Crystal & Symmetry & Method & net magnetic moment μ [μB/atom] \\
\hline
Co2TiO4 & R3m & r²SCAN+U+rVV10 & 0.43 \\
HgSi2O5 & Cmm2 & r²SCANh & 0.00 \\
In2O3 & Pbcn & r²SCAN+rVV10 & 0.00 \\
Rh2UO6 & P4_2/mnm & PBEsol & 0.00 \\
Co2WCl7 & P2/c & r²SCAN+U & 0.60 \\
Ra2HgBi2 & Ibam & r²SCAN+rVV10 & 0.00 \\
SrZnGe & P6_3/mmc & PBE & 0.00 \\
MoSi2 & Cccm & PBE & 0.00 \\
Hf4Zr5N9 & I4/mmm & r2SCAN & 0.00 \\
WBeB4 & P6/mmm & r2SCAN & 0.00 \\
La2AgRuO6 & P2_1/c & r2SCAN & 0.00 \\
AuI2 & C2/m & r²SCAN+D4 & 0.00 \\
Lu4Cu6S9 & C2/m & PBE & 0.00 \\
Cs2WO4 & C2/m & r²SCAN+rVV10 & 0.00 \\
Ni4B3 & C2/c & PBE & 0.00 \\
CrNbN & P4/nmm & PBE & 0.00 \\
BaTcP & P4/nmm & PBEsol & 0.00 \\
Ti2TaWC4 & P63/mmc & r2SCAN & 0.00 \\
Ba5Ta4S15 & P6_3/mmc & HSEsol & 0.00 \\
ZnBe3O4 & Pmn2_1 & r2SCAN & 0.00 \\
SrPt2Zn3 & P6/mmm & r2SCAN & 0.00 \\
NiPdF4 & P2_1/c & r2SCAN & 0.00 \\
Sc2Hf5O13 & P1 & PBE & 0.00 \\
V6NiTe & Pm-3 & PBE & 0.23 \\